According to DFT (LDA), B2TaNbO8 (I-4m2) (+2% uniaxial strain along [110], other dimensions held) has a mh* (harmonic average over directions) of 1.820 m₀, a strain-induced change in total energy of 3.941 meV per atom and a σ (uniaxial, tension positive) of 7.860 GPa.
At the SevenNet-0 (machine-learned potential) level, BVO4 (#65) shows a min. optical phonon freq. at Γ (imag. as negative) of -618.3 cm-1.
According to DFT (r2SCAN), B2 RhAl (#221) has a density of states within about 0.2 eV of the Fermi energy of 0.242 states/eV per atom, a ⟨vF⟩ of 6.126 10⁵ m/s, a shear modulus (VRH average) of 106.4 GPa, a Young's modulus E in the Hill approximation of 274.2 GPa, an elastic stiffness coefficient c11 of 331.1 GPa and an elastic stiffness coefficient c12 of 158.6 GPa.
At the vdW-DF-C09 level, Co3Au (Pm-3m) (+4.5% uniaxial strain along [111]) shows a density of states within about 0.2 eV of the Fermi energy of 1.150 states/eV per atom, a ⟨vF⟩ of 3.032 10⁵ m/s, a spin polarization near the Fermi level of -75.99 % and a largest on-site spin moment of 1.664 μB.
According to DFT (r2SCAN), Nb3TiN4 (#187) has a density of states within about 0.2 eV of the Fermi energy of 0.326 states/eV per atom.
At the DFT (PBE) level, byströmite (MgSb2O6) (+1.5% equibiaxial strain in (001)) shows an out-of-plane strain ε⊥ for the (001) orientation of -0.808 %.
According to DFT (PBEsol), ordered Mg0.5Zn0.5Al2O4 (#216) has a mh* (harmonic average over directions) of 1.074 m₀.
According to DFT (r2SCAN), Pb3Fe2CrO8 (#4) has a largest on-site spin moment of 4.040 μB.
According to DFT (PBEsol), CdFeSe2 (#8) (shear strain of +4.5% between the [001] and [010] directions) has a magnetization M of 0.0 μB per atom.
At the DFT (PBE) level, Pt3PdSi4 (#6) (+1% axial strain in the [100] direction) shows a largest Si–ligand distance in the first coordination shell of 2.892 Å and a mean ε_trans of -0.304 %.
At the HSEsol level, BaZn2P2 (P-3m1) shows a computed smallest valence-to-conduction band gap at the same k-point of 1.632 eV.
At the MACE-MPA-0 (machine-learned potential) level, LiInTe2 (#227) shows a formation energy from the elements of -0.5 eV/atom.
Measurements on unstrained BaTiO3 (tetragonal perovskite) find a band gap of 3.2 eV (approximate value). According to hybrid DFT (HSE06), BaTiO3 (Pm) (+1.5% biaxial strain in the (001) plane) has a computed bandgap of 3.2 eV.
At the PET-MAD-S 1.6 (machine-learned potential) level, ordered PdAl0.75Ga0.25 (#146) shows a volume per atom of 14 Å3/atom.
According to PET-OMat-S (machine-learned potential), CrTiTaN3 (#164) (remark: without LO-TO splitting) has a highest optical phonon frequency at Γ of 561 cm-1.
According to DFT (LDA), InGa2PAs2 (#44) (-2% equibiaxial strain in (001)) has an effective mass of electrons of 0.04 m₀.